Simulation summary

According to HSE06@PBE, a (11$\bar{2}$0)-cut slab of calcium lead telluride CaPbTe$_{2}$ (approximately 9 Å thick, {110} in cubic notation, with selenium replacing the outermost tellurium) has an E$_{vac}$ − E$_{CBM}$ of 2.80 eV.
According to DFT-PBE, an atomically thin sheet of rhombohedral BiSbSe$_{3}$ (space group R3m, #160) (3-layer stack) (remark: doubtful) has an E$_{vac}$ − E$_{CBM}$ of 5.10 eV.
At the WC level, the (001) surface of diamond cubic Si (space group Fd-3m) (8.2 Å film, hydrogen-capped) shows an E$_{vac}$ − E$_{CBM}$ of 3.76 eV.
At the HSE06@PBE level, an atomically thin sheet of 2H-tungsten ditelluride (3-layer stack) shows an E$_{vac}$ − E$_{CBM}$ of 3.42 eV.
According to r²SCAN+D3(BJ), an atomically thin sheet of trigonal bismuth telluroiodide (space group P3m1, #156) (3-layer stack) (remark: doubtful) has an E$_{vac}$ − E$_{CBM}$ of 3.89 eV.
According to HSEsol, the (11$\bar{2}$0) trigonal HgCd$_{2}$SeTe$_{2}$ surface (space group P3m1, #156) (6.7 Å thick film) has an E$_{vac}$ − E$_{CBM}$ of 3.83 eV.
According to PBE0@PBE, an isolated sheet of Sb2SSeTe (remark: doubtful) has an E$_{vac}$ − E$_{CBM}$ of 3.94 eV.
At the PBE0@PBE level, the (110) zircon-type hafnium silicate surface (4.7 Å thick film) shows an E$_{vac}$ − E$_{CBM}$ of 3.05 eV.
At the RPBE+D3 level, the (11$\bar{2}$0) trigonal GaInNAs surface (space group P3m1, #156) (3.7 Å thick film) shows an E$_{vac}$ − E$_{CBM}$ of 3.37 eV.
According to r²SCAN+D3(BJ), an atomically thin sheet of trigonal SiH (space group P$\bar{3}$m1, #164) (1 layer thick) has an E$_{vac}$ − E$_{CBM}$ of 2.83 eV.
According to DFT (r2SCAN), an atomically thin sheet of monoclinic indium gallium selenide InGaSe$_{2}$ (space group Cm, #8) (1 layer thick) (remark: doubtful) has an E$_{vac}$ − E$_{CBM}$ of 4.09 eV.
According to DFT-PBE, an atomically thin sheet of monoclinic Ga$_{3}$Se$_{2}$S (space group Cm, #8) (2-layer stack) has an E$_{vac}$ − E$_{CBM}$ of 3.96 eV.
At the DFT (r2SCAN) level, the (11-20) surface of In3Al2AsSb4 (space group R3m) (6.7 Å film) shows an E$_{vac}$ − E$_{CBM}$ of 4.64 eV.
According to hybrid DFT (HSE06), the (110) surface of ZnTe (space group F-43m) (10.9 Å film) has an E$_{vac}$ − E$_{CBM}$ of 3.22 eV. Experimentally, ZnTe (F-43m) has an electron affinity of 3.5 eV (approximate value).
According to HSE06@PBE, the (11$\bar{2}$0) trigonal indium aluminum antimonide In$_{2}$AlSb$_{3}$ surface (space group P3m1, #156) (9.1 Å thick film) has an E$_{vac}$ − E$_{CBM}$ of 3.64 eV.
At the DFT (LDA) level, an atomically thin sheet of monoclinic cadmium titanium chloride CdTiCl$_{6}$ (space group C2, #5) (2-layer stack) shows an E$_{vac}$ − E$_{CBM}$ of 6.06 eV.
At the PW91 level, the (010) monoclinic barium lanthanum niobium oxide Ba$_{2}$LaNbO$_{6}$ surface (space group C2/m, #12) (6.1 Å thick film) shows an E$_{vac}$ − E$_{CBM}$ of 2.43 eV.
At the DFT (r2SCAN) level, the (11$\bar{2}$0) trigonal indium gallium arsenide In$_{2}$GaAs$_{3}$ surface (space group P3m1, #156) (4.2 Å thick film) shows an E$_{vac}$ − E$_{CBM}$ of 3.54 eV.
At the DFT (LDA) level, a neutral S vacancy (site 1 of 4) in a sheet of Mo3S4Te2 (27-atom cell) (remark: doubtful) shows an E$_{vac}$ − E$_{CBM}$ of 4.10 eV.
At the HSE06@PBE level, the (100) wurtzite-derived zinc silicon nitride surface (10.5 Å thick film) shows an E$_{vac}$ − E$_{CBM}$ of 3.08 eV.
According to HSE06@PBE, the (11$\bar{2}$0) rhombohedral ZrSiC$_{2}$ surface (space group R3m, #160) (9.9 Å thick film) has an E$_{vac}$ − E$_{CBM}$ of 2.49 eV.
At the DFT (r2SCAN) level, the (11-20) surface of HCdOCl (space group P63mc) (3.7 Å film) shows an E$_{vac}$ − E$_{CBM}$ of 3.81 eV.
At the DFT (r2SCAN) level, the (11$\bar{2}$0) PbSb2O6-type strontium metaantimonate surface (space group P$\bar{3}$1m, #162) (5.4 Å thick film) shows an E$_{vac}$ − E$_{CBM}$ of 4.20 eV.
According to DFT-PBE, a sheet of Ga2SeS (remark: doubtful) has an E$_{vac}$ − E$_{CBM}$ of 3.45 eV.